Calculated properties

Within r2SCAN+rVV10, glassy 82.6HfO<sub>2</sub>·8.7Al<sub>2</sub>O<sub>3</sub>·8.7TiO<sub>2</sub> (remark: a learned potential made the glass; this method failed its lab check; its conductivities tend to be low) is found to have an Allen–Feldman thermal conductivity κ<sub>AF</sub> at T = 600 K of 1.01 W/(m K). Within r2SCAN, melt-quenched amorphous W<sub>74</sub>Ni<sub>26</sub> (remark: a learned potential made the glass; not converged) is found to have an absolute thermoelectric power at 300 K of -0.6 μV/K. glassy 29.9Ta<sub>2</sub>O<sub>5</sub>·49.4TiO<sub>2</sub>·20.8GeO<sub>2</sub> was studied in r2SCAN+rVV10 (remark: a learned potential made the glass), where its density equals 5.76 g/cm3. glassy Ge<sub>15</sub>Sb<sub>8</sub>Te<sub>77</sub> was studied in r2SCAN with HSE06's shift (remark: a learned potential made the glass; this method failed a lab check: Tauc gap, between like materials), where its theoretical Tauc gap equals 0.457 eV. Within r2SCAN+rVV10, glassy Si<sub>0.81</sub>Ca<sub>0.19</sub>O<sub>0.606</sub>N<sub>0.803</sub> (remark: a learned potential made the glass) is found to have a density of 2.830 g/cm3, an elastic modulus of 140.944 GPa, an average coordination number of the cations of 4.401, a mean bond length of 1.907 angstrom and an energy of formation of -1.927 eV/atom. Within HSE06, an oxygen vacancy defect in glassy Zr<sub>33.33</sub>O<sub>66.67</sub> (site average) (remark: this method missed its lab check; a learned potential made the glass; only 5 of 12 sites gave a value) is found to have a vertical charge transition level above the VBM, charge -2 to -1 of 4.17 eV and a vertical charge transition level below the CBM, charge -2 to -1 of 1.09 eV. glassy Si<sub>50</sub>Te<sub>50</sub> was studied in r2SCAN+rVV10 (remark: a learned potential made the glass), where its density equals 4.091 g/cm3, its elastic modulus equals 28.784 GPa, its mean coordination number (MCN) equals 3.017, its mean bond length equals 2.486 angstrom and its energy of formation equals 0.068 eV/atom. glassy 51HfO<sub>2</sub>·27TiO<sub>2</sub>·22SiO<sub>2</sub> was studied in r2SCAN+rVV10 (remark: a learned potential made the glass), where its minimum thermal conductivity at 300 K (Cahill-Pohl model) equals 0.97 W/(m K), its Cahill-Pohl lower limit to the thermal conductivity at high T equals 1.1 W/(m K), its longitudinal sound speed c<sub>L</sub> equals 5.01 km/s and its transverse sound velocity equals 2.69 km/s.